Calculated properties

With DFT (r2SCAN), we obtain for CsWAsO6 (#46) an average Bader volume of Cs of 32.1 Å3, an average Bader volume of W of 8.7 Å3, an average Bader volume of As of 5.7 Å3 and an average Bader volume of O of 12.7 Å3.